Calculated properties

compound, symmetry, system, theory, result, lab value
Y4NO3, Pm-3m, -, HSE06, lowest optical phonon at the zone centre (negative if imaginary) 165.7 cm⁻¹, -
TiRhCu, C2/c, -, r²SCAN, lowest optical phonon at the zone centre (negative if imaginary) 62.97 cm⁻¹, -
B4NP2Sb, P3m1, -, HSE06, lowest optical phonon at the zone centre (negative if imaginary) 85.91 cm⁻¹, -
Hg3Se2Te, Imm2, -, PBEsol, lowest optical phonon at the zone centre (negative if imaginary) 20.12 cm⁻¹, -
TiGeO4, Cmmm, -, PBEsol, lowest optical phonon at the zone centre (negative if imaginary) 103.8 cm⁻¹, -
ordered AgGaS1.5Te0.5, C2, "+3% biaxial strain in the (001) plane, other dimensions held", HSE06, lowest optical phonon at the zone centre (negative if imaginary) 30.69 cm⁻¹, -
AgAlS2, P-4m2, -, r2SCAN+D3(BJ)-ATM, lowest optical phonon at the zone centre (negative if imaginary) 63.80 cm⁻¹; mean electronic relative permittivity 5.285; long-wavelength refractive index (mean over directions) 2.299; birefringence (extraordinary less ordinary index) 0.137, "AgAlS2 (chalcopyrite, I-42d): refractive index 2.3"
AgAuS, P2_1/m, "+2% biaxial strain in the (100) plane, other dimensions held", SevenNet-l3i5+D3(BJ) (machine-learned potential), lowest optical phonon at the zone centre (negative if imaginary) 23.18 cm⁻¹, -